First-principles data

At the PBE level, the (010) face of AgAuNi<sub>2</sub> [C2/m] (film 8.3 angstroms in thickness) shows a surface energy of 1.2 J/m².
According to MACE-MPA-0 (machine-learned potential), the (001) surface of In [Cmce] (7.6 Å film) has a surface energy of 0.2 J/m². In experiments on In (I4/mmm), the mean surface energy is 0.63 J/m² (generally measured just below the melting point).
At the MACE-MPA-0 (machine-learned potential) level, the (11-20) face of AlBiGaSb [R3m] (film 6.7 angstroms in thickness) shows a surface energy of 0.4 J/m².
At the r2SCAN level, the (100) surface of CsAg3S2 [C2/m] (14.6 Å film) (remark: doubtful: it includes the strain energy of another functional's geometry) shows a surface energy of 0.5 J/m².
At the PBE level, the (110) surface of CuAlTe2 [I-42d] (8.6 Å film) shows a surface energy of 0.3 J/m².
According to PBEsol, the (11-20) face of CNNbTa [R3m] (film 7.8 angstroms in thickness) has a surface energy of 3.0 J/m².
According to CHGNet 0.3.0 (machine-learned potential), the (10-10) face of zirconium(III) nitride [P6<sub>3</sub>/mmc] (film 5.5 angstroms in thickness) has a surface energy of 0.9 J/m².
According to PBE, the (0001) face of alpha-quartz silicon(IV) oxide [P3<sub>1</sub>21] (film 5.5 angstroms in thickness) has a surface energy of 2.2 J/m². In the lab, SiO2 (quartz, P3121) shows a mean surface energy of 0.78 J/m² (powder).
According to PET-MAD-S 1.6 (machine-learned potential), the (001) face of B1 lead monotelluride (film 6.6 angstroms in thickness) has a surface energy of 0.2 J/m².
At the r2SCAN level, the (11-20) face of BaBrPYb [R3m] (film 8.9 angstroms in thickness) (remark: doubtful: it includes the strain energy of another functional's geometry) shows a surface energy of 0.7 J/m².
According to PBEsol, the (11-20) face of ordered Mg<sub>0.5</sub>Cd<sub>0.5</sub>S<sub>0.5</sub>Se<sub>0.5</sub> [P3m1] (film 10.4 angstroms in thickness) has a surface energy of 0.4 J/m².
According to PBEsol, the (001) face of Ge<sub>2</sub>LaTi [Cmcm] (film 4.1 angstroms in thickness) has a surface energy of 1.4 J/m².
According to CHGNet 0.3.0 (machine-learned potential), the (010) face of FeB-type NiY (film 4.1 angstroms in thickness) has a surface energy of 1.0 J/m².
At the PBEsol level, the (11-20) face of C<sub>2</sub>HfTa [R-3m] (film 9.6 angstroms in thickness) shows a surface energy of 3.8 J/m².
According to PBE, the (101) face of Cu<sub>2</sub>InLa<sub>2</sub> [P4/mbm] (film 3.5 angstroms in thickness) has a surface energy of 1.0 J/m².
At the PBE level, the (10-10) surface of TiMoN2 [P-3m1] (7.4 Å film) shows a surface energy of 2.0 J/m².